{"formula": "Pt2AgAu", "sg": "P2/m", "case": "+1% biaxial strain in the (001) plane", "xc": "PET-MAD-S 1.6 (machine-learned potential)", "lowest zone-center optical phonon frequency (negative if imaginary) [cm⁻¹]": 68.44}
{"formula": "Cu2MgGeSSe3", "sg": "Cm, no. 8", "case": "at 2 GPa", "xc": "r²SCAN", "lowest zone-center optical phonon frequency (negative if imaginary) [cm⁻¹]": 60.24}
{"formula": "Mg3N2", "sg": "P63/mmc, no. 194", "case": "-2.25% (0001) biaxial strain, out-of-plane dimension fixed", "xc": "SevenNet-0 (machine-learned potential)", "lowest zone-center optical phonon frequency (negative if imaginary) [cm⁻¹]": 126.8}
{"formula": "ScZnAlO4", "sg": "R3m, no. 160", "xc": "PET-OMAD-S (machine-learned potential)", "lowest zone-center optical phonon frequency (negative if imaginary) [cm⁻¹]": 104.7, "mean κ_lat (T = 300 K) [W/(m·K)]": 12.12, "lattice contribution to the thermal conductivity normal to the c axis at 300 K [W/(m·K)]": 15.68, "κ_ph ∥ c at 300 K [W/(m·K)]": 4.999, "average lattice thermal conductivity of the isotopically pure crystal at 300 K [W/(m·K)]": 12.34}
{"formula": "Ba2Cd2As2O", "sg": "I4/mmm", "xc": "PBEsol", "lowest zone-center optical phonon frequency (negative if imaginary) [cm⁻¹]": 38.43}
{"formula": "BeZn3Se4", "sg": "Pm, no. 6", "xc": "r²SCAN", "lowest zone-center optical phonon frequency (negative if imaginary) [cm⁻¹]": 58.17, "⟨ε_∞⟩": 6.108, "mean long-wavelength refractive index": 2.471}
{"formula": "Sc3Sb2Se", "sg": "Immm, no. 71", "case": "-1.2% uniaxial deformation along [100]", "xc": "PET-OMAD-S (machine-learned potential)", "lowest zone-center optical phonon frequency (negative if imaginary) [cm⁻¹]": 56.29}
{"formula": "Rh2Cu3", "sg": "R-3m, no. 166", "case": "biaxial ε_∥ = +1%, (0001) plane", "xc": "PET-MAD-S 1.6 (machine-learned potential)", "lowest zone-center optical phonon frequency (negative if imaginary) [cm⁻¹]": 74.27}
{"formula": "ordered In0.8Al0.2N", "sg": "Imm2, no. 44", "case": "+2.4% strain along [010], no Poisson relaxation", "xc": "PBEsol", "lowest zone-center optical phonon frequency (negative if imaginary) [cm⁻¹]": 80.40}
{"formula": "Zr2PdAs3", "sg": "P-4m2", "xc": "HSE06", "lowest zone-center optical phonon frequency (negative if imaginary) [cm⁻¹]": 62.88}
{"formula": "YScN2", "sg": "C2/m, no. 12", "xc": "r²SCAN", "lowest zone-center optical phonon frequency (negative if imaginary) [cm⁻¹]": 81.42}
{"formula": "ordered Sn0.5Ge0.5", "sg": "P3m1, no. 156", "case": "biaxial ε_∥ = +0.75%, (11-20) plane", "xc": "MACE-MPA-0+D3(BJ) (machine-learned potential)", "lowest zone-center optical phonon frequency (negative if imaginary) [cm⁻¹]": 35.16}